| Formula | Symmetry | Functional | Calculated E_gap [eV] |
|---|---|---|---|
| Ta2ZrPtSe8 | C2, no. 5 | DFT-LDA | 0.0 |